{"formula": "PtAg2", "sg": "P-3m1", "case": "(10-11) surface plane, t_film = 4.6 Å", "xc": "HSE06", "WF [eV]": 4.86}
{"formula": "ZrCoSi", "sg": "P4/nmm", "case": "(100) surface plane, t_film = 5.6 Å", "xc": "GGA-PBEsol", "WF [eV]": 4.09}
{"formula": "SrCa2Zn2Ga2", "sg": "R-3m", "case": "(11-20) surface plane, t_film = 9.0 Å", "xc": "r²SCAN", "WF [eV]": 3.29}
{"formula": "ZrTe2", "sg": "C2/m", "case": "(010) surface, 7.7 Å film", "xc": "r²SCAN", "WF [eV]": 5.02}
{"formula": "Fe2PtNi", "sg": "R-3m", "case": "(10-10) surface plane, t_film = 5.3 Å", "xc": "GGA-PBEsol", "WF [eV]": 4.79}
{"formula": "HfAuAg", "sg": "P4/nmm", "case": "(100) surface plane, t_film = 6.9 Å", "xc": "HISS+SOC", "WF [eV]": 3.68}
{"formula": "CaAg2In", "sg": "P63/mmc", "case": "(10-10) surface plane, t_film = 8.2 Å", "xc": "r2SCAN+D4", "WF [eV]": 3.37}
{"formula": "Mg4Ag5Bi", "sg": "P4/mmm", "case": "(110) surface, 9.5 Å film", "xc": "LDA", "WF [eV]": 3.86}
{"formula": "Mg2Rh3In", "sg": "P4/mmm", "case": "(101) surface plane, t_film = 11.9 Å", "xc": "r²SCAN", "WF [eV]": 3.82}
{"formula": "Ru2Ni2Cu", "sg": "I4/mmm", "case": "(110) surface plane, t_film = 5.5 Å", "xc": "HSE06", "WF [eV]": 4.65}
{"formula": "Ta4N5", "sg": "I4/m", "case": "(100) surface plane, t_film = 3.4 Å", "xc": "r²SCAN", "WF [eV]": 3.02}
{"formula": "TiNi2Sn", "sg": "Fm-3m", "case": "(110) surface, 4.3 Å film", "xc": "r²SCAN", "WF [eV]": 4.52}
{"formula": "TaNbNi", "sg": "Fddd", "case": "(010) surface plane, t_film = 6.3 Å", "xc": "HSE06", "WF [eV]": 4.27}
{"formula": "Pd8Cu", "sg": "I4/mmm", "case": "(110) surface plane, t_film = 5.8 Å", "xc": "r2SCAN+SOC", "WF [eV]": 5.05}
{"formula": "Hf2NbGa", "case": "(110) film, about 7 Å thick, with In for the outermost Ga", "xc": "HSE06", "WF [eV]": 4.64}
{"formula": "WPt2", "case": "(010) film, about 8 Å thick, with Ir for the outermost Pt", "xc": "MS0", "WF [eV]": 5.09}